{"formula": "amorphous In-Ga oxide (In:Ga = 2:1)", "case": "Ga atom (bonded to 5 O; to 6 O without the defect; 2.30 Å from the defect) at an O vacancy (charge 0; the missing O was bonded to 1 In and 2 Ga; nearest metals Ga at 2.0 Å, In at 2.1 Å, Ga at 2.3 Å, In at 2.4 Å and In at 3.2 Å)", "xc": "r²SCAN", "remark": "not checked against measurements; a learned potential made the glass; with the core hole its sign may differ", "Ga 1s binding energy shift in the initial-state approximation, relative to the Ga mean in the pristine film [eV]": 0.36, "initial-state gallium 1s core-electron binding energy minus that of the same atom without the defect [eV]": 0.48}
{"formula": "gaseous Me2CO", "case": "name: acetone", "xc": "binary-encounter-Bethe (BEB) theory on Hartree-Fock orbitals with an ωB97M-V threshold", "remark": "not checked against measurements", "k_iz (Maxwellian, T_e = 2 eV) [m³/s]": 1.3e-16, "k_iz (Maxwellian, T_e = 3 eV) [m³/s]": 1.1e-15, "k_iz (Maxwellian, T_e = 5 eV) [m³/s]": 8.2e-15, "k_iz (Maxwellian, T_e = 10 eV) [m³/s]": 4.9e-14}